Formula & Space group & Case & Functional & Remark & Result \\
\hline
CsHf2Br9 & P2/c & Se substituting for Br (site 2 of 5), 1 in 36 & r²SCAN & - & net spin moment of the cell 1 μB; largest spin moment on one atom 0.589 μB \\
FeSi-type ruthenium monosilicide & #198 & Si-site Pd (Pd_Si), 1 out of 16 & GGA-PBEsol & - & substitution energy 2.97 eV \\
BaAg3Sb2 & #12 & (110) face, 4.4 Å thin film & r2SCAN+SOC & - & ionization potential 3.25 eV \\
stannite Cu2ZnGeTe4 & - & - & HSE & - & calculated gap between filled and empty levels 0.404 eV \\
nickel disulphide & #58 & (100) face, 18.1 Å thin film & r²SCAN & - & density of states within about 0.2 eV of the Fermi level 0.717 states/eV per atom \\
Ru6GeSi5 & #47 & neutral vacancy on the Ru sublattice (V_Ru) (14-fold site), relative to the pure elements, supercell of 24 atoms & DFT-LDA & doubtful: it includes the strain energy of another functional's geometry & formation energy 2.22 eV \\
SrHOI & #12 & neutral vacancy on the O sublattice (V_O), relative to the pure elements, supercell of 32 atoms & N12 & doubtful: it includes the strain energy of another functional's geometry & formation energy 4.38 eV \\
CsMnBiCl6 & P312 & (11-20) surface, 10.2 Å film & GGA-PBEsol & - & magnetic moment 0.56 μB/atom \\